First-principles data

1. alpha-quartz SiO₂ (P3₂21, no. 154), N-Hf pair (N(O)–Hf(Si)), charge +1, spin 1, about C1 symmetry, nucleus: O with 1 Si at 1.61 Å and 1 Hf at 1.91 Å, 2.78 Å from the atom with the most spin: r²SCAN on HSE06 geometries eQV_zz/h at the ¹⁷O nucleus -2.42 MHz, site spin magnetisation (Voronoi-cell integration) 0.026 electrons
2. monoclinic HfO₂, vacancy-Nb pair (V(O)–Nb(Hf)), charge -2, spin 1/2, on the O site with 4 Hf at a mean 2.20 Å, about C1 symmetry, nucleus: O with 2 Hf at 2.01 to 2.02 Å and 1 Nb at 2.08 Å, 2.08 Å from the atom with the most spin: HSE06 (remark: the sign means little, as η is near 1) eQV_zz/h at the ¹⁷O nucleus -1.02 MHz, asymmetry of the EFG tensor 0.96
3. α-Al₂O₃ (R-3c, no. 167), Pd-on-Al substitution (Pd(Al)), charge -2, spin 1/2, about C1 symmetry, nucleus: O with 3 Al at 1.80 to 1.92 Å and 1 Pd at 2.30 Å, 2.3 Å from the atom with the most spin: r²SCAN on HSE06 geometries (remark: the sign means little, as η is near 1) eQV_zz/h at the ¹⁷O nucleus 2.01 MHz
4. HfZrO4 (Pc), Si on Hf's site next to W on Hf's site, polar orthorhombic phase, Hf and Zr in alternate (001) planes, charge -1, spin 3/2, about C1 symmetry, nucleus: O with 1 Zr at 2.09 Å, 1 W at 2.13 Å and 1 Hf at 2.14 Å, 2.13 Å from the atom with the most spin: HSE06 (remark: the sign means little, as η is near 1) eQV_zz/h at the ¹⁷O nucleus -2.06 MHz, asymmetry of the EFG tensor 0.93